DFT results

Within DFT-r2SCAN, trigonal MgCa$_2$S$_3$ (space group P$\bar{3}$m1) is found to have a one-dimensional rms displacement of Ca atoms at 298 K of 0.087 Å, a one-dimensional rms displacement of Mg atoms at 298 K of 0.105 Å and a one-dimensional rms displacement of S atoms at 298 K of 0.085 Å. tetragonal CuRbC$_2$ (space group P4/mmm) was studied in DFT-r2SCAN, where its one-dimensional rms displacement of Rb atoms at 298 K equals 0.203 Å, its one-dimensional rms displacement of Cu atoms at 298 K equals 0.156 Å and its one-dimensional rms displacement of C atoms at 298 K equals 0.149 Å. Within r²SCAN+U, Ba2NiWO6 (space group Fm-3m) is found to have a one-dimensional rms displacement of Ba atoms at 298 K of 0.074 Å, a one-dimensional rms displacement of Ni atoms at 298 K of 0.067 Å, a one-dimensional rms displacement of W atoms at 298 K of 0.054 Å and a one-dimensional rms displacement of O atoms at 298 K of 0.080 Å. KY3F10 (space group Fm-3m) was studied in DFT-r2SCAN, where its one-dimensional rms displacement of K atoms at 298 K equals 0.151 Å, its one-dimensional rms displacement of Y atoms at 298 K equals 0.070 Å and its one-dimensional rms displacement of F atoms at 298 K equals 0.106 Å. Within r²SCAN+U, tetragonal VMg$_6$CaO$_8$ (space group P4/mmm) is found to have a one-dimensional rms displacement of Ca atoms at 298 K of 0.057 Å, a one-dimensional rms displacement of Mg atoms at 298 K of 0.069 Å, a one-dimensional rms displacement of V atoms at 298 K of 0.056 Å and a one-dimensional rms displacement of O atoms at 298 K of 0.069 Å. tetragonal Zr$_5$Ge$_4$ (space group P4$_1$2$_1$2) was studied in DFT-r2SCAN, where its one-dimensional rms displacement of Zr atoms at 298 K equals 0.067 Å and its one-dimensional rms displacement of Ge atoms at 298 K equals 0.071 Å. L12 SnPd$_3$ was studied in DFT-r2SCAN, where its one-dimensional rms displacement of Pd atoms at 298 K equals 0.085 Å and its one-dimensional rms displacement of Sn atoms at 298 K equals 0.079 Å. Within DFT-r2SCAN, Th6Mg23 (space group Fm-3m) is found to have a one-dimensional rms displacement of Th atoms at 298 K of 0.115 Å and a one-dimensional rms displacement of Mg atoms at 298 K of 0.113 Å.